Simulation summary

r2SCAN+rVV10 shifted to the HSE06 gap gives monoclinic C24H14 (P21/c) a long-wavelength limit of the optical refractive index n_∞ of 2.48, a high-frequency dielectric constant ε_∞ of 6.14, a long-wavelength birefringence of 1.410, a birefringence Δn at 589 nm of 1.445, a threshold energy for direct absorption of 1 per micrometer of 1.37 eV and a calculated onset energy in excess of the band gap E_g of 0.08 eV.
r2SCAN predicts that orthorhombic Ga3PdBa3 (Cmcm) has an unscreened Drude plasma energy of 2.30 eV, a smallest eigenvalue of the unscreened plasma frequency tensor of 1.90 eV, an energy of the lowest-lying plasmon of 9.69 eV, a fraction of incident sunlight absorbed by an opaque specimen of 49 %, a luminous transmittance T_lum for a 10 nm thin film of 30 % and a width of the hyperbolic frequency range of 0.00 eV.
r2SCAN+rVV10 gives monoclinic SnLa6Ge2Te3 (C2/m) a volume per atom of 33.4 Å³ per atom.
r2SCAN+rVV10 shifted to the HSE06 gap predicts that C11H13NO (P21) has a threshold energy for direct absorption of 1 per micrometer of 4.93 eV, a calculated onset energy in excess of the band gap E_g of 0.20 eV, a threshold energy for direct absorption of 10 per micrometer of 5.08 eV, a direct optical absorption coefficient α at λ = 589 nm of 0.00 per μm and a limiting efficiency of a 0.5-micrometre-thick solar cell based on the direct absorption spectrum of 0.0 %.
r2SCAN+rVV10 predicts that CsErNb6Br18 (P-31c) (remark: 4f levels left out) has a ΔE_hull of 0.0 meV/atom and a mass per unit volume of 5.18 g/cc.
HSE06 predicts that triclinic C28H34Cl4Cu2N4O2 (P1) has a calculated minimum vertical gap between the valence and conduction bands of 2.88 eV.
r2SCAN+rVV10 gives triclinic AgS3Br (P-1) an average Bader volume of Ag of 21.3 Å³, an average Bader volume of S of 25.0 Å³ and an average Bader volume of Br of 31.6 Å³.
r2SCAN predicts that La2HfIr4Si3 (P-4m2) has a minimum Ir–Si interatomic distance of 2.44 Å, a minimum Hf–Ir interatomic distance of 2.62 Å and a minimum La–Ir interatomic distance of 3.18 Å.
r2SCAN gives rhombohedral Cu4ScP2 (R-3m) a R(450 nm) of 47 %, a R(550 nm) of 48 %, a R(633 nm) of 52 % and a R(650 nm) of 52 %.
r2SCAN gives tetragonal ZnPt3Sr2As4 (P-4m2) a width of the hyperbolic frequency range of 0.00 eV and an average imaginary part of the interband relative permittivity (800–2500 nm) of 29.
r2SCAN shifted to the HSE06 gap gives tetragonal Ti4ZrSr5O15 (P4/mmm) a long-wavelength limit of the optical refractive index n_∞ of 2.16, a high-frequency dielectric constant ε_∞ of 4.68, an index of refraction n for 589 nm light of 2.24, a long-wavelength birefringence of 0.012, a birefringence Δn at 589 nm of 0.012 and an Abbe's number of 21.
r2SCAN gives cubic Mg2YLa (Fm-3m) a wavelength of the reflectance dip of 480 nm and a minimum reflectance of the dip of 47 %.
r2SCAN gives orthorhombic Zn4PtPd3 (Pmmm) a volume-normalised absorption cross-section of a small spherical particle in water over 400–700 nm of 26 μm²/μm³ and a volume-normalised absorption cross-section of a small spherical particle in water over 700–1350 nm of 4.5 μm²/μm³.
r2SCAN predicts that Li2CdUSe4 (P2/m) has an E_VBM − E_VBM(opposite spin) of 0.87 eV and an opposite-spin CBM relative to the overall CBM of 0.88 eV.
r2SCAN gives orthorhombic Zr2ScC2 (Immm) a real relative permittivity (n² − k²) at 633 nm of 4.9 and an imaginary part of the dielectric constant at a wavelength of 633 nm of 11.
r2SCAN+rVV10 predicts that orthorhombic ThLa2Se5 (Pnma) has an electron effective mass m_e* along the b direction of 0.63 mₑ, an electron effective mass m_e* along the a direction of 0.77 mₑ and an effective mass of electrons along the crystallographic c axis of 1.1 mₑ.
r2SCAN with spin–orbit coupling gives cubic Fe4MoTi (F-43m) a local orbital moment on Ti for spin quantisation along the a axis of -0.007 μB, a local orbital moment on Mo for spin quantisation along the a axis of -0.035 μB and a local orbital moment on Fe for spin quantisation along the a axis of 0.034 μB.
HSE06 predicts that triclinic Al2Co3Si3 (P-1) has a max. abs. magnetic moment per Co atom (within atomic spheres) of 0.74 μB.
r2SCAN gives Sc3CSb (Cmmm) an avg. Bader charge (Sc) of 1.43 e, an avg. Bader charge (C) of -2.37 e and an avg. Bader charge (Sb) of -1.92 e.
r2SCAN+rVV10 predicts that C13H14N2O5S (P-1) has a 2p orbital population per C atom (occupied states) of 2.6, a mean energy of the filled carbon 2p states measured from the valence band edge of -5.52 eV, a 1s orbital population per H atom (occupied states) of 0.6, a mean energy of the filled hydrogen 1s states measured from the valence band edge of -6.19 eV, a 2p orbital population per O atom (occupied states) of 4.6 and a mean energy of the filled oxygen 2p states measured from the valence band edge of -4.51 eV.
r2SCAN predicts that the 121Sb Mössbauer spectrum of Rh2SnSb (Pmn21) has an antimony isomer shift referenced to InSb of 1.34 mm/s, an electric quadrupole interaction parameter eQV_zz for antimony of 4.30 mm/s, a main component V_zz of the EFG tensor at Sb of -9.80 ×10²¹ V/m² and an EFG asymmetry (Sb) of 0.85.
r2SCAN gives the Mössbauer signal from 155Gd nuclei in double perovskite TiZnGd2O6 a Gd Mössbauer isomer shift with respect to a source in SmPd3 of 0.54 mm/s, an electric quadrupole interaction parameter eQV_zz for gadolinium of -6.47 mm/s, a main component V_zz of the EFG tensor at Gd of -14.7 ×10²¹ V/m² and an EFG asymmetry (Gd) of 0.36.
r2SCAN predicts that orthorhombic InPt3Sb2 (Cmcm) has an average Bader volume of Pt of 21.6 Å³, an average Bader volume of In of 17.7 Å³ and an average Bader volume of Sb of 20.3 Å³.
r2SCAN predicts that tetragonal Zr3Se (I-4) has an average Bader volume of Zr of 19.8 Å³ and an average Bader volume of Se of 23.6 Å³.